DFT results

## amorphous In-Ga-Zn oxide (In:Ga:Zn = 1:3:2), O atom (neighbours Ga at 1.87 Å (which has 4 O), Ga at 1.88 Å (4 O), In at 2.16 Å (5 O); 2.72 Å from the defect) at an O vacancy (charge +2; the missing O was bonded to 2 In and 1 Ga; nearest metals In at 2.2 Å, Ga at 2.8 Å, In at 3.0 Å, Zn at 3.2 Å and Ga at 3.3 Å)
DFT-r2SCAN results
remark: not checked against measurements; a learned potential made the glass; without the cell's charged background, about 0.2 eV higher per unit of positive charge; with the core hole its sign may differ
initial-state O 1s binding-energy shift (relative to its element's mean in the defect-free film): 0.78 eV
initial-state O 1s binding-energy shift (relative to the same atom without the defect): 0.78 eV

## amorphous 4:2:3 indium-gallium-zinc oxide, O atom (bonded to 3 In; 2.94 Å from the defect) at an O vacancy with one H 3.4 Å away (charge -1; as H on metal; the missing O was bonded to 1 In, 1 Ga and 2 Zn; the metals nearest to the vacant site are In at 1.4 Å, In at 2.1 Å, In at 2.1 Å, Zn at 3.0 Å and Ga at 3.4 Å)
DFT-r2SCAN results
remark: not checked against measurements; a learned potential made the glass; metals trap two of the electrons, and in HSE06 such forms are almost never as stable as charge +1; without the cell's charged background, about 0.2 eV higher per unit of positive charge; with the core hole its sign may differ
initial-state O 1s binding-energy shift (relative to its element's mean in the defect-free film): -0.39 eV
initial-state O 1s binding-energy shift (relative to the same atom without the defect): -0.09 eV

## amorphous 1:1:4 indium-gallium-zinc oxide, O atom (bonded to 4 Zn; 3.53 Å from the defect) at an O vacancy (charge +2; the missing O was bonded to 4 Zn; nearest metals Zn at 1.9 Å, Zn at 2.0 Å, Zn at 2.2 Å, Zn at 2.5 Å and Zn at 3.4 Å)
DFT-r2SCAN results
remark: not checked against measurements; a learned potential made the glass; includes a lasting rearrangement of the glass; without the cell's charged background, about 0.2 eV higher per unit of positive charge; with the core hole its sign may differ
initial-state O 1s binding-energy shift (relative to its element's mean in the defect-free film): -0.03 eV
initial-state O 1s binding-energy shift (relative to the same atom without the defect): -0.09 eV

## Ga-Zn-O in the amorphous phase (Ga:Zn at. ratio 1:5), O atom (of a hydroxyl; neighbours Zn at 2.06 Å (which has 5 O), Zn at 2.07 Å (4 O), Zn at 2.10 Å (3 O); H at 0.970 Å; 0.97 Å from the defect) at interstitial H (charge -1; as a hydroxyl; nearest metals Zn at 2.3 Å, Zn at 2.3 Å, Zn at 2.4 Å, Zn at 2.4 Å and Zn at 2.5 Å)
DFT-r2SCAN results
remark: not checked against measurements; a learned potential made the glass; it may ionize in a larger cell; metals trap two of the electrons, and in HSE06 such forms are almost never as stable as charge +1; includes a lasting rearrangement of the glass; without the cell's charged background, about 0.2 eV higher per unit of positive charge; with the core hole its sign may differ
initial-state O 1s binding-energy shift (relative to its element's mean in the defect-free film): 0.33 eV
initial-state O 1s binding-energy shift (relative to the same atom without the defect): 0.17 eV